Computed values

Q: What does PBEsol on r²SCAN geometries give for the Mo_Si defect in Ti₅Si₃ [P6₃/mcm, no. 193] (remark: not checked against measurements)?
A: The E_sol(Mo), μ_Mo = E_bulk(Mo), μ_Si = E_bulk(Si) is 3.21 eV.

Task: estimate the transition-state theory on rev-vdW-DF2//r²SCAN+rVV10 result for (cyclopentadienyl)tris(dimethylamido)hafnium adsorbed on a full inhibitor layer of trimethylamine (bound by NMe3 → C3H8N* + ½ H2; 3.2 per nm²) on bare Ru(0001) (1.57 nm² cell, gas at 10 Pa) (remark: not checked against measurements; with estimated vibrations).
Answer: log10(equilibrium coverage) of the molecularly adsorbed species at 250 °C, as a fraction of sites and with reactions neglected -9.3

Task: estimate the RPBE result for interfacial Pd at coincident Mo(001)/TiN(001) (A = 0.79 nm² per solute, coincidence lattice of 8:9 surface meshes, azimuthal rotation 45°, TiN strained by -0.7% and -0.7%) (remark: not checked against measurements; an idealized interface, with no sites tried inside the TiN).
Answer: lowest segregation energy, referenced to a substitutional site in bulk Mo (negative values favour segregation) -2.39 eV

Task: estimate the transition-state theory on r²SCAN-D4//PBE0-D3(BJ) result for the gas-phase reaction PH2(NHtBu) → PH + tBuNH2 (remark: not checked against measurements; the products need a change of spin).
Answer: log10 k_uni (s⁻¹) in the high-pressure limit at 200 °C -10.4, log10 k_uni (s⁻¹) in the high-pressure limit at 300 °C -6.3 and log10 k_uni (s⁻¹) in the high-pressure limit at 400 °C -3.4

Q: What does DFT-r2SCAN give for interstitial H in Ti2AlN [P63/mmc] (most stable site without zero-point energy, H next to 1 Al and 3 Ti)?
A: The shortest H-Al interatomic distance is 1.70 Å, the shortest H-Ti interatomic distance is 1.87 Å and the shortest distance from H to any Al site of the undistorted host lattice is 1.55 Å.

Task: estimate the DFT-r2SCAN result for the Ge_Ga–V_O pair in β-Ga₂O₃ (charge +1, on the O site with 3 Ga at 1.84 to 1.94 Å and the Ga site with 4 O at 1.84 to 1.87 Å, atom: Ge with 3 O at 1.82 to 1.85 Å and 1 Ga at 2.58 Å, part of the defect).
Answer: ground-state Bader charge of Ge 1.53 e

Q: What does DFT-r2SCAN give for 1/6[112̄](111) slip in GaAs [F4̄3m, no. 216] (glide set, p = 2×10²⁰ cm⁻³) (remark: not checked against measurements)?
A: The γ_usf with in-plane atomic positions held fixed and relaxation along the plane normal is 1253 mJ/m², the fractional slip displacement at the energy maximum, relaxed only along the plane normal is 0.5, the ideal shear strength (atoms relaxed only normal to the slip plane) is 17.29 GPa and the generalized stacking fault energy (GSFE) at the end of the slip path, relaxed only normal to the fault plane is 51.7 mJ/m².

Q: What does RPBE ΔSCF on r²SCAN+rVV10 geometries give for a Si atom (bonded to 4 Cl) of intact adsorbed SiCl4 on clean Rh(111) surface (θ = 1.01 nm⁻²) (remark: its lab check passed, but had no case like this; at best metastable, as a reacted form is lower)?
A: The binding energy E_b of the silicon 2p3/2 level with respect to the Fermi energy after calibration to one experimental line is 103.18 eV.